Computed values

Calculations on AgF2H (space group #166) (P = 8 GPa) with PBEsol (remark: without LO-TO splitting) yield a highest-frequency Γ mode without LO–TO splitting of 1855 cm-1.
Calculations on TaTi2O6 (space group #149) with SevenNet-l3i5 (machine-learned potential) yield a bulk modulus B_0 of 177 GPa.
Calculations on InHF2 (space group #194) with Hartree-Fock yield a bulk modulus B_0 of 14 GPa.
With rVV10, we obtain for C6Cl2N2S4 (space group P21/c) (+1.2% biaxial strain in the (001) plane) an E_strained − E_unstrained of 0.352 meV per atom and a mean in-plane normal stress in the tension-positive convention of 0.299 GPa.